DFT results

According to r2SCAN+rVV10, the reaction InCp → In* + C5H5* (InCp = (cyclopentadienyl)indium) on OH-terminated amorphous HfO$_2$ (6.7 OH nm⁻²) (1.19 nm² periodic slab model) (remark: one patch of a glass that a learned potential made) has an In–O separation at the saddle point for the bond that forms of 2.55 Å, a C–Hf separation at the saddle point for the bond that forms of 2.66 Å, a smallest of the 5 scissile indium–carbon bond distances at the transition state of 2.85 Å, a longest of the 5 scissile In–C bond lengths in the TS geometry of 4.18 Å and a lower bound on the magnitude of the imaginary vibrational frequency at the transition state of 26 cm⁻¹.